First-principles data

ordered Hf0.5Zr0.5O2 (space group Pc), zirconium-site vacancy paired with a tungsten dopant on a hafnium site, polar orthorhombic phase, Hf and Zr in alternate (001) planes, charge -3, spin 1/2, about C1 symmetry, nucleus: Hf with 7 O at 1.98 to 2.36 Å, 3.74 Å from the atom with the most spin; r2SCAN on HSE06 geometries; spin-up minus spin-down electron count in the atom's Voronoi cell 0.003 electrons
gas-phase ligand-exchange reaction Pt(CH2CHCH2)2 + Si2H6 → PtH(CH2CHCH2) + CH2CHCH2SiH2SiH3; PBE0-D3(BJ)//ωB97X-D3(BJ) (remark: not checked against measurements); ΔH of reaction at 298 K 109.1 kJ/mol
pristine monoclinic HfO2(-111), surface O atom (bonded to 3 Hf, and to Ta of the adsorbate; 1.0 Å below the adsorbate-free surface's top heavy atom; one of 2 alike) beside reacted TaF5 (split into F4Ta (on Hf and O) and F (on Hf)), at a coverage of 0.76/nm²; r2SCAN on r2SCAN+rVV10 geometries (remark: other products may be lower); ground-state q_Bader(O) -1.34 e; O Bader charge (core-hole state, incl. hole charge) -0.82 e; initial-state O 1s CLS range over like atoms (max − min) 0.12 eV
corundum (Al2O3), nitrogen dopant on an oxygen site paired with a magnesium dopant on an aluminum site, net charge +2 e; r²SCAN; Bader atomic charge at a single O site (distance to defect centre: 1.7 Å) -1.08 e; Bader atomic charge at a single Al site (distance to defect centre: 2.2 Å) 2.49 e; Bader atomic charge at a single O site (distance to defect centre: 2.2 Å) -1.10 e; Bader atomic charge at a single O site (distance to defect centre: 2.3 Å) -1.66 e; Bader atomic charge at a single Al site (distance to defect centre: 2.4 Å) 2.50 e; Bader atomic charge at a single O site (distance to defect centre: 2.4 Å) -1.65 e
the reaction SiH4* + Cl* → SiH3* + HCl* on Si-terminated NiSi2(111) precovered with 9.5 Cl per nm², 1.15 nm² cell; harmonic transition-state theory on optB88-vdW//rev-vdW-DF2 (remark: the same calculation in rev-vdW-DF2 missed its lab check on clean surfaces' barriers; the surface itself rearranges; the layer rearranges into a higher form than its reference, and a lower one may exist; the barrier may be too high, as the path starts above the reactants' lowest state); log10 kb (s⁻¹ per site, unit coverages) at 300 °C -9.3
AlAs, arsenic-site vacancy, net magnetization 1 μB (q = +2), 0 μB (q = +1); HSE (remark: one charge is never the lowest (negative U)); ΔQ (+2/+1) 4.55 amu^½ Å; max. atomic displacement, +2/+1 0.37 Å
amorphous In-Ga-O with In:Ga = 3:1, In atom (bonded to 6 O; 2.82 Å from the defect) at interstitial H (charge +1; as a hydroxyl; nearest metals In at 2.4 Å, In at 2.4 Å, In at 2.8 Å, In at 2.9 Å and In at 2.9 Å); r²SCAN (remark: such values missed their lab check, which had only other elements; a learned potential made the glass); ¹¹⁵In C_Q 254 MHz; quadrupolar asymmetry 0.35
GaP, gallium-site vacancy paired with a silicon dopant on a gallium site, charge 0, spin 1, about Cs symmetry, nucleus: P with 3 Ga at 2.35 Å, with the most spin, mean of 2 alike; PBEsol on HSE06 geometries; spin-up minus spin-down electron count in the atom's Voronoi cell 0.454 electrons
α-cristobalite SiO2(101) with 4.9 Q³ silanols/nm², O atom (in C3H8O2V; bonded to C and V; accepting an H bond from O) of the adsorbed product of the step O-VO(OiPr)2* → O-VHO(OiPr)* + Me2C=O (earlier: VO(OiPr)3 binds at O-H and loses OiPr as iPrOH), at a coverage of 0.61/nm²; PBEsol ΔSCF on r2SCAN+rVV10 geometries (remark: its lab check passed, but had no case like this; the product may have lower forms); O 1s binding energy (referenced to the vacuum level of the adsorbate-free surface, calibrated to one measured line) 537.85 eV; XPS chemical shift of O 1s from the substrate component -0.09 eV
wet-etch step in which aqueous OH⁻ with N(CH3)4⁺ cleaves the Ge-Ge bond of Ge(GeH3)3-GeH3 (cluster model of Ge), microsolvated by 3 additional H2O, c(preassociated etchant) = 1 mol/L, direct path without an adduct; ωB97M-V/C-PCM//B3LYP-D4 (remark: this method missed its lab check; the change with temperature is unreliable; ωB97M-V's barriers for Ge and SiGe are far above those from measured etch rates); per-bond log10 TST rate (rate in s⁻¹) for 1 M preassociated etchant at T = 80 °C -4.5
tetragonal MoSi2 (space group I4/mmm), decohesion at a (001) layer of chromium atoms substituting for molybdenum, C11b, Cr areal density 2.44 atoms/nm², i.e. 1 per 4 primitive cells of the cleavage plane, no net charge, cleavage between layers separated by 1.33 Å, symmetric Si termination; RPBE on rescaled r2SCAN geometries (remark: not checked against measurements); rigid ΔW_sep per Cr atom (doped minus pure crystal) -0.10 eV; ideal cleavage strength (rigid separation, estimated at the opening where the r2SCAN stress peaks) 31.7 GPa; relative change in cohesive strength vs. the pure crystal (estimated at the r2SCAN peak-stress separation) -1.4 %
the reaction Al(CH3CH(CH2)CH3)2(Cp)* → Al(CH3CH(CH2)CH3)(Cp)* + CH3CH(CH2)CH3* on Al-terminated Ni2Al3(10-11); harmonic transition-state theory on r2SCAN+rVV10//rev-vdW-DF2 (remark: the same calculation in rev-vdW-DF2 missed its lab check on barriers; an adsorbate's ring lies on the surface, and has nearly left its metal); log10(kf/s⁻¹) at 200 °C 8.1; log10(kf/s⁻¹) at 300 °C 8.8; log10(kf/s⁻¹) at 400 °C 9.3
amorphous 1:1:4 indium-gallium-zinc oxide, 11 O atoms (those within 4 Å of the defect) at an O vacancy (charge 0; the missing O was bonded to 1 In and 3 Zn; nearest metals Zn at 1.5 Å, Zn at 1.6 Å, Zn at 1.6 Å, In at 2.4 Å and Zn at 3.6 Å); r²SCAN (remark: not checked against measurements; a learned potential made the glass); average initial-state O 1s core-level binding energy shift relative to the same atoms in the defect-free structure 0.03 eV
gas-phase conversion of RhCl(CO)2 to Rh(CH3CH2O)(CO)2 via protonolysis by CH3CH2OH with release of HCl; transition-state theory with Eckart tunneling on PW6B95-D3(BJ)//ωB97X-D3(BJ) (remark: the same calculation in ωB97M-V missed its lab check on rates); log₁₀ of the rate coefficient in cm³ molecule⁻¹ s⁻¹ at 100 °C in the high-pressure limit -20.8; log₁₀ of the rate coefficient in cm³ molecule⁻¹ s⁻¹ at 200 °C in the high-pressure limit -19.6; log₁₀ of the rate coefficient in cm³ molecule⁻¹ s⁻¹ at 300 °C in the high-pressure limit -18.9; log₁₀ of the rate coefficient in cm³ molecule⁻¹ s⁻¹ at 400 °C in the high-pressure limit -18.3
amorphous In-Ga-O with In:Ga = 2:1, O atom (of a hydroxyl; neighbours In at 2.26 Å (which has 6 O), In at 2.32 Å (6 O); H at 0.973 Å; 0.97 Å from the defect) at interstitial H (charge +1; as a hydroxyl; nearest metals In at 2.5 Å, Ga at 2.6 Å, In at 2.6 Å, Ga at 2.8 Å and In at 2.8 Å), spectral broadening 1 eV, measured ZnO peak used as the energy calibration standard; LAK with a full core hole on r2SCAN geometries (remark: such values missed their lab check; a learned potential made the glass); X-ray absorption onset E_onset at the O K edge (0.25 Mb criterion) 533.12 eV; centroid energy of the O K-edge absorption spectrum between 528 and 548 eV 538.83 eV; energy position of peak 1 of 2 in the O K-edge X-ray absorption near-edge structure 535.9 eV; O K-edge absorption peak energy (2nd of 2 peaks) 539.6 eV
amorphous In-Zn-O with In:Zn = 2:1, In atom (bonded to 5 O and 1 H; to 6 O without the defect; 2.02 Å from the defect) at an O vacancy holding one H (charge +1; as H on metal; the missing O was bonded to 3 In; nearest metals In at 2.0 Å, In at 2.3 Å, In at 3.4 Å, In at 3.6 Å and In at 3.8 Å); r²SCAN (remark: not checked against measurements; a learned potential made the glass; without the cell's charged background, about 0.2 eV higher per unit of positive charge; with the core hole its sign may differ); initial-state contribution to the In 1s binding energy shift from the average over In atoms in the defect-free film -0.01 eV; In 1s binding energy shift in the initial-state approximation, relative to the same atom without the defect 0.30 eV
TiN(111)/orthorhombic Hf0.5Zr0.5O2/TiN(111) stack with 5.6 additional O atoms per nm², Hf atom (bonded to 6 O at 2.05 to 2.43 Å and 1 N at 2.09 Å; bonded to the added N; 2.8 Å into the orthorhombic Hf0.5Zr0.5O2 from the electrode's outer plane that the polarization points towards) at N on O's site (1.5 Å outside the electrode's outer plane that the polarization points towards) in a stack; r²SCAN (remark: one small model of the interface; the oxide has a head-to-head domain wall); q_Bader(Hf) in the ground state 2.60 e; increase in electron population on the core-hole atom from states within about 1 eV of the Fermi energy 0.54
tetragonal N2TaTi (space group I41/amd), rhodium interstitial, ordered alloy; r²SCAN (remark: not checked against measurements); E_sol(Rh) vs. bulk Rh 7.44 eV
ZrO2, orthorhombic Pbca, antipolar, V_O site fraction 3.12%, uncompensated, lattice-matched to the (001) plane of the polar phase at +2% biaxial strain, in its own lowest-energy orientation, Zr32O62 supercell; GGA-PBEsol (remark: not checked against measurements); total energy difference with respect to the Pca2_1 ferroelectric film -16.1 meV per formula unit
β-Ga2O3 (space group C2/m), Ge on Ga's site next to interstitial O, charge 0, spin 1/2, on the Ga site with 4 O at a mean 1.84 Å, about C1 symmetry; HSE (remark: this charge is never the stable one); total net spin on gallium atoms -0.01 electrons; total net spin on germanium atoms 0.00 electrons; total net spin on oxygen atoms 1.01 electrons
N on O's site near the interface of amorphous Al2O3 on amorphous InGa3Zn2O8, 2.5 Å into the amorphous InGa3Zn2O8 from interface 1, at a site bonded to 2 Ga + 2 Zn; HSE (remark: one site in one model; a metastable level; the glass itself may hold the carrier; includes a wider rearrangement of the stack; not converged with the cell's size; an unsure charge correction; this method missed its lab check; includes rebonding); vertical transition level relative to the a-InGa3Zn2O8 valence band maximum, q = +1 → +2 0.63 eV; reorganization energy in the final charge state, q = +1 → +2 1.84 eV; ΔQ (+2/+1) 14.9 amu^½ Å
reaction Ir(MeCp)(chd)(g) + 9/2 CH3OH(g) → Ir(s) + 6 C2H4(g) + 9/2 HCHO(g), chd: 1,3-cyclohexadiene; optB88-vdW//rev-vdW-DF2 (remark: this method missed its lab check, putting depositions too far uphill); reaction energy (electronic) 5.32 eV; reaction free energy at 200 °C with each gas at 1 bar 0.61 eV; reaction free energy at 300 °C with each gas at 1 bar -0.22 eV; reaction free energy at 400 °C with each gas at 1 bar -1.04 eV
a 5-atom Au cluster on monolayer 1T-SnS2, unreacted with the surface; r2SCAN+rVV10 (remark: this method missed its lab check; the flat form isn't level); E_upright/heaped − E_flat -0.49 eV
reaction Ru(C6H6)(chd)* → Ru(chd)* + C6H6* on Ru(10-11), chd: 1,3-cyclohexadiene; harmonic transition-state theory on r2SCAN+rVV10//rev-vdW-DF2 (remark: the same calculation in rev-vdW-DF2 missed its lab check on barriers; an adsorbate's ring lies on the surface, and has nearly left its metal; the path may rise further; only an estimate, as no saddle converged; further bonds break past the saddle); log10 kb (s⁻¹ per site, unit coverages) at 300 °C -22.7